1. atomic H adsorbed on Si-terminated NbSi2(10-12) precovered with 3.9 Cl per nm², 1.53 nm² cell: RPBE//rev-vdW-DF2 (remark: the same calculation in rev-vdW-DF2 missed its lab check on clean surfaces) ΔE_form, H₂(g) reference -0.16 eV, adsorption energy relative to that on the clean surface (positive = destabilized) 0.15 eV
2. amorphous Ga-Zn mixed oxide with a molar Ga-to-Zn ratio of 1:5, Ga atom (bonded to 4 O at 1.82 to 1.88 Å) (the lower in coupling of 2 such), quenched, defect-free, sample ID 7: r2SCAN (remark: such values missed their lab check; a learned potential made the glass) ⁷¹Ga quadrupolar coupling constant C_Q 9.4 MHz, electric field gradient asymmetry parameter 0.49
3. O₂ molecule at an interstitial site in amorphous InGaZnO with an In:Ga:Zn ratio of 1:1:2, at a void-edge site hosting molecular O₂ (S = 1) at q = 0, neither O coordinated to a metal, EF = EC, O₂ gas reference: HSE06 (relaxed in HSE06) (remark: a learned potential made the glass; not checked against measurements, and a related check on crystals missed; without dispersion; one site in one model) E^f (q = 0) 1.15 eV
4. adsorbate-free Ni(111) surface, ordered monolayer of the thiol C11H24S (R-SH → RS* + ½ H2, R = undecyl), Γ = 3.85 molecules nm⁻², 1/cell: r²SCAN+rVV10 on rev-vdW-DF2 geometries (remark: not checked against measurements) monolayer formation energy per molecule from the uncoated substrate and the vapor (negative values favorable) -2.64 eV, work function of the bare surface 5.00 eV
5. amorphous In-Ga-Zn oxide (In:Ga:Zn = 2:1:3), In atom (bonded to 5 O at 2.14 to 2.26 Å), defect-free, quenched sample 4: HSE06 on r²SCAN geometries (remark: such values missed their lab check, which had only other elements; a learned potential made the glass) ¹¹⁵In quadrupole coupling C_Q (eQV_zz/h) -267 MHz
6. PdSi (space group Pnma), freestanding nanowire (growth direction [100], diameter 0.97 nm), 28-atom Pd₁₄Si₁₄ repeat unit: r2SCAN (remark: partly reconstructed from the ideal cut) average relaxation-induced bond strain with respect to the ideal as-cut geometry -0.6 %, maximum internuclear distance across the wire 9.5 Å
7. adsorbate-free Ru(0001) surface, ordered monolayer of the carboxylic acid C7HF5O2 (R-COOH → RCOO* + ½ H2, R = pentafluorophenyl), Γ = 3.97 molecules nm⁻², 2/cell: rev-vdW-DF2 (remark: this kind of calculation missed its lab check) height of the monolayer's topmost atom above that of the uncoated surface, excluding hydrogen atoms 8.3 Å
8. a-In–Ga–Zn–O with cation ratio In:Ga:Zn = 2:3:1, H atom (neighbours In at 1.92 Å (which has 5 O), In at 1.92 Å (5 O); nearest O at 2.51 and 2.60 Å) at interstitial H (charge -1; as H on metal; nearest metals In at 1.9 Å, In at 1.9 Å, In at 2.8 Å, Ga at 3.0 Å and Ga at 3.1 Å): r2SCAN (remark: such values missed their lab check, which had only other elements; a learned potential made the glass; usually not the lowest form at this charge; includes a lasting rearrangement of the glass) nuclear quadrupole coupling constant C_Q of ²H 0.062 MHz, electric field gradient asymmetry parameter 0.12
9. α-cristobalite SiO2(101) with 4.9 single silanols per nm², those unreacted O-H bonds that were held in place (2 per cell) around the step O-HfCl3* + glycol → O-HfCl2(OCH2CH2OH)* + HCl (earlier: HfCl4 binds at O-H and loses Cl as HCl), 1.6 nm² cell: finite-field PBEsol (remark: not checked against measurements; another conformer than in r2SCAN+rVV10; each bond is taken as a local mode) summed IR stretch intensity (before the step, E ⊥ surface) 21 km/mol
10. HfO₂ (space group Pca2₁), C–Sr complex (C_O–Sr_Hf), charge -1, at a 3-fold site of O, C1 symmetry, local vibrational mode: the highest of 2, mainly a stretch of O-C: PBEsol at r²SCAN's lattice (remark: its lab check passed, but had no case like this) ω_harm 907 cm⁻¹
11. amorphous In-Zn mixed oxide with a molar In-to-Zn ratio of 1:2, O atom (neighbours In at 2.09 Å (which has 5 O), In at 2.13 Å (6 O), In at 2.27 Å (6 O), Zn at 2.30 Å (5 O)), pristine, quenched model 2, 1 eV broadening, energies calibrated against the measured ZnO peak: r²SCAN with a full core hole (remark: such values missed their lab check; a learned potential made the glass) E_onset (O K-edge, σ = 0.25 Mb) 531.54 eV, spectral centroid Ec of the oxygen K-edge absorption in the range 528 to 548 eV 538.11 eV, energy of the 1st of 3 peaks in the oxygen K-edge X-ray absorption spectrum 533.1 eV, energy of the 2nd of 3 maxima in the oxygen K-edge X-ray absorption spectrum 537.5 eV, photon energy at the 3rd of 3 O K-edge absorption maxima 539.9 eV
12. monolayer boron phosphide on a polar monolayer of CuInP2Se6, 2×2 on 1×1 cells, the polar layer strained to fit, the polar layer's dipole towards boron phosphide, which lies on its side with the Cu: rev-vdW-DF2 with spin-orbit coupling (remark: not checked against measurements) valence band offset (boron phosphide's edge minus the polar layer's) 0.072 eV, valence band edge of boron phosphide relative to the vacuum below the polar layer -5.746 eV, conduction band offset (boron phosphide's edge minus the polar layer's) 0.039 eV, conduction band edge of boron phosphide relative to the vacuum below the polar layer -4.892 eV
13. the reactant complex of the gas-phase reaction Al(CH3CH(CH3)O)(CH3)2 + Si(OH)3(Si(OH)3) → Al(CH3CH(CH3)O)(Si(OH)3)(CH3) + Si(OH)3(CH3), singlet; second reactant: a molecular model of an oxygen vacancy, which is an Si-Si bond; surface modeled: silica: r²SCAN-D4//ωB97X-D3(BJ) (remark: not checked against measurements) H − H(separated reactants) at 298 K -126.6 kJ mol⁻¹
14. substrate-free ZrO₂ film 8 cation layers thick, cut parallel to the (112) plane of the tetragonal P42/nmc crystal, planes indexed using lattice constants 3.6, 3.6, 5.2 Å, after adsorption of 1 HF on each face of the 37 Å² cell: one-shot HSE06 on r²SCAN+rVV10 orbitals and geometries (remark: not checked against measurements; the bare film is only metastable; it may have no barrier to the lower form; sensitive to the arrangement of H; only metastable) ionisation potential shift relative to the clean slab (measured from the bulk valence band maximum, averaged over the two faces) 1.50 eV
15. TaN(100) (cubic, clean, distorted), F atom (bonded to C; F-C 1.42 Å; one of 3 alike) of intact adsorbed hexafluorobutadiene, surface concentration Γ = 0.65 nm⁻²: r²SCAN ΔSCF on r²SCAN+rVV10 geometries (remark: its lab check passed, but had no case like this; the thin slab distorts; the surface is metastable, as it has a lower form; the slab is probably too thin, so it may be 0.4 eV off; at best metastable, as a reacted form is lower) F 1s core-level binding energy (CLBE, Fermi-level reference, aligned to one measured peak) 686.41 eV
16. 3C-SiC (space group F-43m), Ag on Si's site, 3C polytype, charge -2, spin 1/2, about C3v symmetry, nucleus: Si with 4 C at 1.87 to 1.89 Å, 4.6 Å from the atom with the most spin, mean of 3 alike: HSE06 atomic spin population (Voronoi partitioning) 0.003 electrons, atomic p spin population ρp (PAW sphere) 0.002 electrons, d-orbital spin population in the atom's PAW sphere 0.001 electrons
17. isolated GaN(101̄0) slab of 6 cation planes built from the P6_3mc wurtzite phase, 2×1 cell with bare faces: 1 Y substituted for Ga, 33 Å² cell, dopant layer = outermost cation layer: r²SCAN on r²SCAN+rVV10 geometries (remark: not checked against measurements) solution energy (taking up rock-salt YN and giving off wurtzite GaN) 0.236 eV per Y, vacuum-level offset of the doped film minus that of the undoped film (dopant-side face relative to the opposite face) -2.31 eV
18. In on Hf's site near the interface of amorphous HfO2 on amorphous InGaZnO4, 0.4 Å into the amorphous HfO2 from interface 1, at a site bonded to 6 O: TASK (remark: one site in one model; shallow levels aren't counted; includes a wider rearrangement of the stack) stable charge state at the a-InGaZnO₄ VBM 1 e, equilibrium charge state at EF = EC in a-InGaZnO₄ -1 e
19. zinc-blende GaP (space group F-43m), Ga on P's site, charge -1, spin 1/2, about Cs symmetry: HSE06 net spin magnetization summed over all Ga sites 0.67 electrons, net spin magnetization summed over all P sites 0.33 electrons
20. gas-phase electron-impact dissociative ionization e + Cr(CO)₄(NH₃) → Cr(CO)₄⁺ + NH₃ + 2e: PBE0-D3(BJ)//ωB97X-D3(BJ) (remark: not checked against measurements; a ground state's spin is unsure) thermochemical threshold at 0 K 8.26 eV
21. the reaction cyclo[CH(SiH2)CHCHCHCH]* → cyclo[CH(SiH)CHCHCHCH]* + H* on Si/Ti-terminated Ti5Si3(0001): r²SCAN+rVV10//rev-vdW-DF2 (remark: not checked against measurements; run without spin, with rev-vdW-DF2's change with spin added; the program warned about an electronic state) reaction energy E_rxn, non-interacting separate adsorbates -0.80 eV
22. surface step Rh(COD)* + O* → Rh(cyclo[CH₂CH₂CHCHCH₂CHCHCH])* + OH* on Rh(100), cod: 1,5-cyclooctadiene: harmonic transition-state theory on RPBE//rev-vdW-DF2 base-10 logarithm of the per-site forward rate constant in s⁻¹ at 200 °C and unit coverages 1.2, base-10 logarithm of the per-site forward rate constant in s⁻¹ at 300 °C and unit coverages 3.2, base-10 logarithm of the per-site forward rate constant in s⁻¹ at 400 °C and unit coverages 4.6, log10 of the reverse reaction rate per site in s⁻¹ at unit coverages and 300 °C 7.6
23. AlN, C on the Al site, charge +2, Cs symmetry, local vibrational mode: the 2nd highest of 3: PBEsol at r²SCAN's lattice ω_harm 1102 cm⁻¹
24. a-In–Ga–Zn–O with cation ratio In:Ga:Zn = 5:1:6, O atom (bonded to 2 In and 1 Zn; to 2 In and 2 Zn without the defect; 2.78 Å from the defect) at interstitial H (charge -1; as a hydroxyl; nearest metals Ga at 2.4 Å, In at 2.5 Å, Ga at 2.5 Å, Zn at 2.6 Å and Zn at 2.6 Å): HSE06 on r²SCAN geometries (remark: such values missed their lab check; a learned potential made the glass; it may ionize in a larger cell; metals trap two of the electrons, and in HSE06 such forms are almost never as stable as charge +1; includes a lasting rearrangement of the glass) NQCC C_Q for ¹⁷O 5.10 MHz